compound, symmetry, system, theory, remark, result
SiO2 glass, -, "reaction Si-O + HCl → Si-Cl + H-O of one molecule with one Si-O bond, at one 1.63 Å bond picked for a low product, with the attacked Si bonded to 4 O, and the leaving O to 2 Si at an angle of 143° to the bond, in the product", r2SCAN+rVV10, a learned potential made the glass, net Bader charge of the silicon atom under attack 3.20 e; atoms-in-molecules (AIM) net charge of the leaving oxygen -1.45 e; Bader charge of the molecule-derived Cl -0.75 e; transferred-H Bader charge 0.66 e
zincblende AlAs, -, "C_As–V_As complex, in its lowest form at each charge", HSE06, not checked against measurements, "relaxation volume in charge state 0 -41.1 Å3; min. slope of formation energy vs. (001) biaxial tensile strain across orientational variants of the defect, charge 0 163 meV/%; max. slope of formation energy vs. (001) biaxial tensile strain across orientational variants of the defect, charge 0 224 meV/%; rate of change of the formation energy with uniaxial-stress tensile strain along [110], q = 0, lowest value over orientations 38 meV/%; rate of change of the formation energy with uniaxial-stress tensile strain along [110], q = 0, highest value over orientations 137 meV/%"
the gas-phase reaction ScCp2(iBu) → ScCp2 + iBu, -, -, r2SCAN-D4//PBE0-D3(BJ), not checked against measurements, bond dissociation enthalpy at 298 K 237.6 kJ/mol
CHCCHC* → CCHC* + CH* on Ni(111), -, -, optB88-vdW//rev-vdW-DF2, the same calculation in rev-vdW-DF2 missed its lab check, E_a from the adsorbed reactant 1.27 eV
a-Si3N4 with an areal density of 4.3 per nm² for NH2 and 4.3 per nm² for NH, -, "reaction [C6H5O]* + MoO2Cl2 → Cl* + [C6H5O]MoO2Cl at a full inhibitor layer of phenol (bound by phenol → C6H5O* + H*; 1.7 per nm²), less one molecule per cell,, 1.16 nm² cell", rev-vdW-DF2//r2SCAN+rVV10, not checked against measurements; its edge-sharing tetrahedra may be unusually reactive; one patch of a glass that a learned potential made; the slab has a lower form, "E_TS relative to the separated reactants 0.64 eV; energy barrier with respect to the adsorbed state 1.91 eV; ΔE, separated reactants → adsorbed products -0.44 eV; reaction energy between isolated reactants and isolated products 0.27 eV"
Si3N4 with an overlayer of SiO2, -, N atom (bonded to 3 Si at 1.71 to 1.79 Å; 3.1 Å from the defect's centre; 3.9 Å into the amorphous Si3N4 from the interface) at an N vacancy (charge +1; 5.8 Å into the amorphous Si3N4 from the interface) in a stack, HSE06, one small model of the interface; atoms move off their sites, "q_N (IAO, ground state) -1.12 e"
hydroxylated anatase TiO2(001) (4.7 terminal OH per nm²) with adsorbed N2O, -, "coverage 0.78 per nm², intact", r2SCAN+rVV10, the real surface's reconstruction is left out, surface deformation energy 0.00 eV; deformation energy of the adsorbate 0.00 eV; adsorbate-surface interaction energy relative to the deformed fragments -0.37 eV; E_c^nl contribution to E_ads -0.16 eV; ΔZPVE upon adsorption 0.03 eV; largest harmonic wavenumber of the adsorbed species 2353 cm⁻¹
intermediate of the gas-phase ligand exchange Al(N(CH3)2)3 + Al(CH3)3 → Al(N(CH3)2)2(CH3) + Al(N(CH3)2)(CH3)2, -, "singlet, with both the old and the new bonds", PW6B95-D3(BJ)//ωB97X-D3(BJ), not checked against measurements, enthalpy relative to the separated reactants at 298 K -148.7 kJ/mol
V3B4, Immm, "averaged over orientations, single crystal with fully diffuse surfaces", RPBE + a Boltzmann size-effect model, not checked against measurements; its bulk resistivity comes from a calculation that missed its lab check, "ρ(295 K) of a square wire, w = h = 5 nm 29.1 μΩ cm; ρ(295 K) of a square wire, w = h = 10 nm 19.7 μΩ cm; ρ(295 K) of a square wire, w = h = 20 nm 15.0 μΩ cm; ρ(295 K) of a square wire, w = h = 50 nm 12.3 μΩ cm"
Nb, Im-3m, P_i, PBEsol, not checked against measurements, ΔE_f relative to the most stable P site 1.12 eV
aqueous [Zn(NO3)(OH)(H2O)3] complex, -, "distorted octahedral, singlet, ligand bound by 2 O; ligand, in any protonation state: nitrate", ωB97M-V/SMD//B3LYP-D4 with no outer waters, -, lowest Wiberg bond order from Zn to the ligand's O 0.07; highest Wiberg bond order from Zn to the ligand's O 0.08; Zn-OH bond order (Wiberg) 0.24; Wiberg index of the zinc–water bond 0.10
"interstitial metal impurity, Cu, in hydrogenated amorphous Si with 10 at.% H", -, "charge +1, mean over cells", DD-PBE0 on r2SCAN geometries, not checked against measurements; a learned potential made the glass, migration barrier over 10 Å from the lowest-energy site 1.12 eV
non-crystalline In-Ga oxide of metal composition In:Ga = 1:5, -, "In atom (bonded to 6 O; 3.86 Å from the defect) at an O vacancy holding one H (charge -1; as H on metal; the missing O was bonded to 3 Ga; nearest metals Ga at 1.9 Å, Ga at 2.0 Å, Ga at 2.6 Å, Ga at 3.2 Å and Ga at 3.4 Å)", LAK on r2SCAN geometries, "such values missed their lab check, which had only other elements; a learned potential made the glass; metals trap two of the electrons, and in HSE06 such forms are almost never as stable as charge +1", quadrupole coupling constant C_Q of ¹¹⁵In -193 MHz
the gas-phase dissociative ionization e⁻ + NbFCl3 → NbCl3 + F⁺ + 2 e⁻, -, -, CCSD(T)//ωB97X-D3(BJ), not checked against measurements, reaction threshold energy from thermochemistry at 0 K 22.90 eV
amorphous In-Zn oxide (In:Zn = 5:1), -, "In atom (neighbours O at 2.08, 2.13, 2.22 and 2.22 Å; H at 1.84 Å; nearest metal Zn at 2.97 Å; 1.84 Å from the defect) at an O vacancy holding one H (charge +1; as H on metal; the missing O was bonded to 4 In; nearest metals In at 2.0 Å, In at 2.2 Å, In at 2.8 Å, In at 3.0 Å and In at 3.6 Å)", HSE06 on r2SCAN geometries, "such values missed their lab check, which had only other elements; a learned potential made the glass", quadrupole coupling constant C_Q of ¹¹⁵In -162 MHz; η_Q 0.48
InGaZnO4 in the amorphous phase, -, "O atom (bonded to 2 In and 1 Ga; 3.69 Å from the defect) at interstitial H (charge +1; as a hydroxyl; nearest metals Ga at 2.3 Å, Ga at 2.4 Å, Zn at 2.6 Å, Zn at 2.6 Å and Ga at 2.9 Å)", r²SCAN, "not checked against measurements; a learned potential made the glass; without the cell's charged background, about 0.2 eV higher per unit of positive charge; with the core hole its sign may differ", "initial-state O 1s core-level shift (CLS) from the mean O binding energy in the defect-free film -0.09 eV; initial-state contribution to the O 1s binding energy shift, referenced to the same atom with no defect present 0.06 eV"
amorphous In-Ga-Zn oxide (In:Ga:Zn = 1:1:2), -, "O atom (neighbours Zn at 1.96 Å (which has 4 O), Zn at 1.97 Å (4 O), Zn at 2.00 Å (5 O), Zn at 2.03 Å (5 O); 2.54 Å from the defect) at interstitial H (charge 0; as H on metal; nearest metals Zn at 1.8 Å, Zn at 2.4 Å, Zn at 2.4 Å, Zn at 2.7 Å and Zn at 3.1 Å)", HSE06 on r2SCAN geometries, a learned potential made the glass; this form is never the stable one in HSE06, atomic s spin population ρ_s in the PAW sphere 0.004 electrons; p-projected spin density integrated over the atomic PAW sphere 0.069 electrons
free-standing (100) slab of polar orthorhombic (Pca21) Hf0.5Zr0.5O2 with 8 cation layers, -, "polar axis c, Hf and Zr in alternate planes, with 2 H2O taken up on each face per 26 Å² cell", r2SCAN+rVV10, not checked against measurements, ⟨M–O⟩ bond length of 2-coordinated O at the positive polar (P⁺) termination 2.01 angstrom; average Bader charge of O_2c on the P+ surface -1.27 e; ⟨M–O⟩ bond length of 3-coordinated O at the positive polar (P⁺) termination 2.13 angstrom; average Bader charge of O_3c on the P+ surface -1.34 e; mean metal–OH distance for OH bonded to 2 metal atoms at the positive polar face 2.20 angstrom; mean q_Bader of OH bound to 2 cations (P+ surface) -0.70 e
"free-standing α-Al2O3(01-12) slab (corundum, R-3c) with 14 cation layers", -, "indexed on a 4.8 × 4.8 × 13.0 Å cell, bare", r2SCAN+rVV10, not checked against measurements, average bond distance in metal layer 1 counting inward from the surface (mean of top and bottom) 1.852 angstrom; average bond distance in metal layer 2 counting inward from the surface (mean of top and bottom) 1.910 angstrom; average bond distance in metal layer 3 counting inward from the surface (mean of top and bottom) 1.891 angstrom; average bond distance in metal layer 4 counting inward from the surface (mean of top and bottom) 1.898 angstrom; average bond distance in metal layer 5 counting inward from the surface (mean of top and bottom) 1.900 angstrom; average bond distance in metal layer 6 counting inward from the surface (mean of top and bottom) 1.898 angstrom
Mo + Sb system (two neutral atoms in free space), -, "lowest electronic state found, spin-unrestricted", scalar-relativistic r2SCAN, -, ⟨S²⟩ at 2.4 Å 4.70
CCHCHC* + O* -> CCHCC* + OH* on Mo (110), -, -, harmonic transition-state theory on r2SCAN+rVV10//rev-vdW-DF2, the same calculation in rev-vdW-DF2 missed its lab check on barriers, "log₁₀(k_1/s⁻¹), forward step, per site with θ = 1 for each adsorbed reactant, T = 200 °C -10.9; log₁₀(k_1/s⁻¹), forward step, per site with θ = 1 for each adsorbed reactant, T = 300 °C -6.7; log₁₀(k_1/s⁻¹), forward step, per site with θ = 1 for each adsorbed reactant, T = 400 °C -3.7; log10(k_rev/s⁻¹) at 300 °C, per site at unit coverages 2.7"
a free-standing (101) film of 5 cation layers cut from polar orthorhombic (Pca21) HfO2, -, "polar axis c, bare", r2SCAN+rVV10, not checked against measurements; it may have no barrier to the lower form; only metastable, "average Bader charge on the cations of cation plane 1, counting from the surface with positive polarization charge 2.54 e; average Bader charge on the cations of cation plane 2, counting from the surface with positive polarization charge 2.62 e; average Bader charge on the cations of cation plane 3, counting from the surface with positive polarization charge 2.66 e; average Bader charge on the cations of cation plane 4, counting from the surface with positive polarization charge 2.65 e; average Bader charge on the cations of cation plane 5, counting from the surface with positive polarization charge 2.59 e"
Ru on Cu(100)-supported pseudomorphic bilayer Ni (one adatom), -, -, PBEsol, the same calculation in r2SCAN+rVV10 missed its lab check on metal adatoms; the added element's arrangement is assumed, atomic adsorption energy with respect to the isolated atom (negative means binding) -5.989 eV
Mg + Pb system (two neutral atoms in free space), -, "lowest electronic state found, positive if the Pb end is positive", scalar-relativistic r2SCAN, -, dipole moment μ at an interatomic distance of 2 Å -1.59 D; dipole moment μ at an interatomic distance of 2.2 Å -1.98 D; dipole moment μ at an interatomic distance of 2.4 Å -2.28 D; dipole moment μ at an interatomic distance of 2.6 Å -2.50 D